Crystal, System, Method, Remark, Initial-state ⟨EB(defect) − EB(no defect)⟩ for the O 1s level of the same atoms [eV]
amorphous InGaZnO4 quenched at 3 K/ps, "11 O atoms (those within 4 Å of the defect) at an O vacancy holding one H (charge +1; as H on metal; the missing O was bonded to 2 In and 1 Zn; nearest metals Zn at 1.8 Å, In at 2.1 Å, In at 2.1 Å, Ga at 3.3 Å and Zn at 3.5 Å)", r²SCAN, "not checked against measurements; a learned potential made the glass; without the cell's charged background, about 0.2 eV higher per unit of positive charge", 0.21